CdTi2N(001) (space group C2/m) (slab: large) was studied in RPBE, where its energy of oxygen adsorption with the revised Perdew–Burke–Ernzerhof (RPBE) functional equals 1.30 eV.